DFT results

Crystal  Symmetry  Functional  Result
RbZn2BO3Cl2  #155  SevenNet-0 (machine-learned potential)  elastic constant C44 5.16 GPa; Poisson's ratio (Hill average) 0.313; longitudinal speed of sound in a polycrystal 3.688 km/s; transverse speed of sound in a polycrystal 1.925 km/s; elastic Debye temperature 227.1 K
Pd3Al2  #139  PET-OMAD-S (machine-learned potential)  elastic constant C44 76.95 GPa; Poisson's ratio (Hill average) 0.396
Ti2CuAl3  #166  MACE-MPA-0 (machine-learned potential)  elastic constant C44 73.79 GPa; Poisson's ratio (Hill average) 0.245; longitudinal speed of sound in a polycrystal 7.196 km/s; transverse speed of sound in a polycrystal 4.180 km/s; elastic Debye temperature 555.8 K
In2GaSb3  #119  PET-OMat-S (machine-learned potential)  elastic constant C44 26.53 GPa; Poisson's ratio (Hill average) 0.277; Vickers hardness (empirical estimate) 2.932 GPa; longitudinal speed of sound in a polycrystal 3.429 km/s; transverse speed of sound in a polycrystal 1.903 km/s; elastic Debye temperature 194.2 K
AgPdSn2  P4/mmm  PBEsol  elastic constant C44 -9.95 GPa
BaCd2PtSi  I4mm  PET-OMAD-S (machine-learned potential)  elastic constant C44 28.72 GPa; Poisson's ratio (Hill average) 0.337; longitudinal speed of sound in a polycrystal 3.410 km/s; transverse speed of sound in a polycrystal 1.690 km/s; elastic Debye temperature 198.8 K
Be2CdZn2Te5  I-4m2  PET-MAD-S 1.6 (machine-learned potential)  elastic constant C44 31.61 GPa; Poisson's ratio (Hill average) 0.273; longitudinal speed of sound in a polycrystal 3.877 km/s; transverse speed of sound in a polycrystal 2.166 km/s; elastic Debye temperature 238.4 K
Rb3Ag3Sb2  #166  PET-MAD-S 1.6 (machine-learned potential)  elastic constant C44 9.23 GPa; highest zone-centre vibration of the computed cell 194.9 cm⁻¹; Poisson's ratio (Hill average) 0.332; longitudinal speed of sound in a polycrystal 2.349 km/s; transverse speed of sound in a polycrystal 1.177 km/s; elastic Debye temperature 121.3 K
Pt2AuCu  #123  MACE-MPA-0 (machine-learned potential)  elastic constant C44 64.50 GPa; Poisson's ratio (Hill average) 0.375; longitudinal speed of sound in a polycrystal 3.682 km/s; transverse speed of sound in a polycrystal 1.648 km/s; elastic Debye temperature 222.8 K
LiHfPtAl  F-43m  PBEsol  elastic constant C44 113.3 GPa; Poisson's ratio (Hill average) 0.261; longitudinal speed of sound in a polycrystal 4.844 km/s; transverse speed of sound in a polycrystal 2.756 km/s; elastic Debye temperature 366.5 K
In3Ga2AlAs6  #115  PET-OMat-S (machine-learned potential)  elastic constant C44 38.39 GPa; Poisson's ratio (Hill average) 0.265; Vickers hardness (empirical estimate) 4.488 GPa; longitudinal speed of sound in a polycrystal 4.311 km/s; transverse speed of sound in a polycrystal 2.438 km/s; elastic Debye temperature 270.5 K
Ta2MoCr  #225  PBEsol  elastic constant C44 57.80 GPa; Poisson's ratio (Hill average) 0.357; longitudinal speed of sound in a polycrystal 4.980 km/s; transverse speed of sound in a polycrystal 2.351 km/s; elastic Debye temperature 316.5 K